DFT results

r²SCAN gives DyMg [Pm-3m] a superconducting energy gap in the absence of 4f moments of 0.13 meV, a London penetration length excluding 4f moments of 60 nm, a SC coherence length (4f electrons treated as nonmagnetic) of 380 nm, a Sommerfeld constant γ including the electron-phonon factor (1 + λ) of 9.3 mJ/(K² mol of formula units), a spin-summed Fermi-level DOS of 1.30 per eV per atom and an unscreened plasma frequency of 4.1 eV.